{"formula": "Co5O8 (cobalt oxide)", "sg": "F-43m", "xc": "DFT (r2SCAN)", "remark": "doubtful", "electronic density of states near the Fermi level (within about 0.4 eV) [states/eV per atom]": 0.657, "DOS spin polarization near E_F [%]": 31.65}
{"formula": "Li6SbBi", "sg": "R-3m", "case": "-0.5% biaxial strain in the (0001) plane ({111} of the parent cubic lattice)", "xc": "hybrid DFT (HSE06)", "calculated widest band gap in the vicinity of the Fermi level [eV]": 0.960, "calculated gap between the highest occupied and lowest unoccupied levels [eV]": 0.960}